Within DD-PBE0 on HSE06 geometries, B_i in BN in F-43m (charge 0, spin 1/2, about C2v symmetry, nucleus: B with 4 N at 1.52 to 1.57 Å, 4.51 Å from the atom with the most spin, mean of 4 alike) is found to have an isotropic hyperfine parameter a for ¹¹B of 5.28 MHz, a ¹¹B anisotropic hyperfine constant b (A∥ = a + 2b) of 0.70 MHz, an e²qQ/h for ¹¹B of 0.23 MHz and a Voronoi spin population of the atom of 0.005 electrons.